First-principles data

formula  symmetry  system  theory  vacuum work function [eV]
orthorhombic Ca2Pd2Ga(1 1 2) slab  Immm  -  DFT (r2SCAN)  3.28
monoclinic MoS3(1 0 1) slab  P21/m  -  r²SCAN+rVV10  4.56
cubic CoZn3(2 2 1) slab  Pm-3m  -  r²SCAN+rVV10  4.46
trigonal Ti2PSe2(0001) slab  P-3m1  -  DFT (r2SCAN)  5.47
orthorhombic HfNi(3 1 0) slab  Pnma  treated as non-magnetic  DFT (r2SCAN)  3.93
YMn2B2C  I4/mmm  (103) surface  DFT (r2SCAN)  3.42
hexagonal Zr4PbO2(10-10) slab  P63/mmc  -  DFT (r2SCAN)  3.52
hexagonal Hf3Nb2Si3(11-22) slab  P63/mcm  -  DFT (r2SCAN)  3.90